| Formula | System | Theory | Remark | Mean optical permittivity |
|---|---|---|---|---|
| monoclinic HfO2, space group P21/c, with Al on 6.25% and P on 6.25% of cation sites | fully relaxed, single Hf28Al2P2O64 SQS | r2SCAN+rVV10 | not checked against measurements | 4.36 |
| HfO2, tetragonal, S.G. P42/nmc, cation sites 3.12% In and 3.12% Ta | fully relaxed, single Hf30InTaO64 SQS | DFT-HSE06 | not checked against measurements; the tetragonal cell is distorted, and is tetragonal only on average; the cell is held, and may deform if free | 4.43 |
| tetragonal (P42/nmc) Hf0.5Zr0.5O2 with Nb on 12.5% of the cation sites and compensating vacancies on 3.12% of the cation sites | stress-free, one quasi-random Zr14Hf13Nb4O64 cell | DFT-HSE06 | not checked against measurements; the tetragonal cell is distorted, and is tetragonal only on average | 4.67 |
| Si-doped tetragonal Hf0.5Zr0.5O2 (P42/nmc) with 6.25% of the cation sites substituted | in-plane lattice fixed to the polar phase's (001) plane at -3% biaxial strain, most stable orientation of this phase, one Hf15Zr15Si2O64 special quasirandom structure | DFT (LDA) | not checked against measurements; the tetragonal cell is distorted, and is tetragonal only on average | 5.20 |
| monoclinic P21/c ZrO2 with 12.5% cation-site Tm doping and 3.12% of O sites vacant for charge compensation | fully relaxed, single Zr28Tm4O62 SQS | DFT-HSE06 | not checked against measurements | 4.34 |
| t-phase Hf0.5Zr0.5O2 (P42/nmc) with 6.25% Sr (cation-site basis) and 3.12% compensating O vacancies (O-site basis) | fully relaxed, single Hf15Zr15Sr2O62 SQS | r2SCAN+rVV10 | not checked against measurements; the tetragonal cell is distorted, and is tetragonal only on average | 4.80 |
| polar Pca2₁ ZrO2 with cation-site fractions of 3.12% Mg and 6.25% Nb | fully relaxed, single Zr29Nb2MgO64 SQS | DFT-HSE06 | not checked against measurements | 4.72 |
| HfO2:C (Pca2₁, C on 3.12% of cation sites) | fully relaxed, single Hf31CO64 SQS | r2SCAN+rVV10 | not checked against measurements | 4.66 |
| t-phase Hf0.25Zr0.75O2 (P42/nmc) with 6.25% Sc (cation-site basis) and 1.56% compensating O vacancies (O-site basis) | fully relaxed, single Zr23Hf7Sc2O63 SQS | r2SCAN+rVV10 | not checked against measurements | 5.00 |
| tetragonal (P42/nmc) Hf0.5Zr0.5O2 with Ge on 6.25% of the cation sites | clamped to the polar phase's (111) plane at -2% biaxial strain, in its own lowest orientation, one quasi-random Hf15Zr15Ge2O64 cell | DFT (LDA) | not checked against measurements; the tetragonal cell is distorted, and is tetragonal only on average | 5.27 |
| tetragonal (P42/nmc) ZrO2 with Si on 12.5% of the cation sites, with the dopants clustered on neighbouring sites | stress-free, Zr28Si4O64 cell | DFT-r2SCAN | not checked against measurements; the tetragonal cell is distorted, and is tetragonal only on average | 4.86 |
| HfO2, tetragonal, S.G. P42/nmc, cation sites 6.25% La and 6.25% Nb | fully relaxed, single Hf28La2Nb2O64 SQS | DFT (LDA) | not checked against measurements | 5.30 |
| polar Pca2₁ ZrO2 with cation-site fractions of 3.12% Sc and 3.12% V | fully relaxed, single Zr30ScVO64 SQS | DFT-HSE06 | not checked against measurements | 4.72 |
| P21/c-phase ZrO2 doped with niobium (12.5% of cation sites), charge-balanced by cation vacancies (3.12% of cation sites) | fully relaxed, single Zr27Nb4O64 SQS | r2SCAN+rVV10 | not checked against measurements | 5.02 |
| monoclinic P21/c ZrO2 with 9.38% cation-site Pb doping and 4.69% of O sites vacant for charge compensation | fully relaxed, single Zr29Pb3O61 SQS | DFT-r2SCAN | not checked against measurements | 5.05 |
| tetragonal (P42/nmc) Hf0.5Zr0.5O2 with Ce on 6.25% of the cation sites | clamped to the polar phase's (001) plane at -2% biaxial strain, in its own lowest orientation, one quasi-random Hf15Zr15Ce2O64 cell | DFT (LDA) | not checked against measurements | 5.60 |
| monoclinic Hf0.5Zr0.5O2, space group P21/c, with Y on 3.12% and Ta on 3.12% of cation sites | fully relaxed, single Hf15Zr15YTaO64 SQS | DFT-r2SCAN | not checked against measurements | 4.71 |
| Hf0.5Zr0.5O2:Ge (Pca2₁, Ge on 18.8% of cation sites) | fully relaxed, single Hf13Zr13Ge6O64 SQS | r2SCAN+rVV10 | not checked against measurements; the polar phase is strongly distorted; the cell is held, and may deform if free | 4.75 |
| tetragonal (P42/nmc) ZrO2 with Ba on 3.12% of the cation sites and compensating vacancies on 1.56% of the O sites | clamped to the polar phase's (111) plane at -3% biaxial strain, in its own lowest orientation, one quasi-random Zr31BaO63 cell | DFT-r2SCAN | not checked against measurements; the tetragonal cell is distorted, and is tetragonal only on average | 4.88 |
| Ga,Sc-codoped m-ZrO2 (P21/c), 6.25% Ga and 6.25% Sc per cation site, compensating V_O on 3.12% of O sites | fully relaxed, single Zr28Ga2Sc2O62 SQS | DFT-HSE06 | not checked against measurements | 4.40 |
| Ge-doped polar orthorhombic (Pca2_1) ZrO2 with Ge on 6.25% of cation sites, the dopants filling adjacent cation planes normal to the polar phase's c axis in turn | no applied stress or strain, modeled with a Zr30Ge2O64 cell | DFT-r2SCAN | not checked against measurements | 4.96 |
| t-ZrO2 (space group P42/nmc) co-doped with 12.5% Al and 6.25% Ge on cation sites plus 3.12% compensating V_O per O site | fully relaxed, single Zr26Al4Ge2O62 SQS | DFT-r2SCAN | not checked against measurements; the tetragonal cell is distorted, and is tetragonal only on average | 4.71 |
| Hf0.5Zr0.5O2:Al,F (P21/c monoclinic) with 12.5% cation-site Al and 6.25% anion-site F | fully relaxed, single Hf14Zr14Al4O60F4 SQS | r2SCAN+rVV10 | not checked against measurements | 4.43 |
| tetragonal (P42/nmc) ZrO2 with Sc on 3.12% of the cation sites and F on 1.56% of the anion sites | stress-free, one quasi-random Zr31ScO63F cell | DFT-PBEsol | not checked against measurements | 5.53 |
| Ti-doped tetragonal ZrO2 (P42/nmc) with 12.5% of the cation sites substituted | fully relaxed, single Zr28Ti4O64 SQS | r2SCAN+rVV10 | not checked against measurements | 5.22 |
| tetragonal (P42/nmc) HfO2 with Y on 3.12% of the cation sites, Gd on 3.12% of the cation sites and compensating vacancies on 1.56% of the O sites | stress-free, one quasi-random Hf30YGdO63 cell | DFT (LDA) | not checked against measurements | 5.17 |
| Pb-substituted polar orthorhombic ZrO2 with Pb on 6.25% of cation sites and 3.12% of the O sites vacant to compensate it | fully relaxed, single Zr30Pb2O62 SQS | DFT-PBEsol | not checked against measurements | 5.65 |
| t-ZrO2 (space group P42/nmc) co-doped with 3.12% La and 3.12% Y on cation sites plus 1.56% compensating V_O per O site | fully relaxed, single Zr30LaYO63 SQS | DFT (LDA) | not checked against measurements | 5.52 |
| t-phase HfO2 (P42/nmc) with 6.25% Mg (cation-site basis) and 3.12% compensating O vacancies (O-site basis) | in-plane lattice fixed to the polar phase's (001) plane at 0% biaxial strain, most stable orientation of this phase, one Hf30Mg2O62 special quasirandom structure | DFT (LDA) | not checked against measurements; the tetragonal cell is distorted, and is tetragonal only on average | 5.01 |
| Hf0.5Zr0.5O2:Te (Pca2₁, Te on 6.25% of cation sites) | fully relaxed, single Hf15Zr15Te2O64 SQS | r2SCAN+rVV10 | not checked against measurements | 5.03 |
| t-phase ZrO2 (P42/nmc) with 12.5% Gd (cation-site basis) and 3.12% compensating O vacancies (O-site basis) | in-plane lattice fixed to the polar phase's (111) plane at -2% biaxial strain, most stable orientation of this phase, one Zr28Gd4O62 special quasirandom structure | DFT-PBEsol | not checked against measurements; the tetragonal cell is distorted, and is tetragonal only on average | 5.42 |
| t-Hf0.5Zr0.5O2 (space group P42/nmc) co-doped with 3.12% La and 3.12% Al on cation sites plus 1.56% compensating V_O per O site | fully relaxed, single Hf15Zr15LaAlO63 SQS | DFT (LDA) | not checked against measurements; the tetragonal cell is distorted, and is tetragonal only on average; the cell is held, and may deform if free | 5.33 |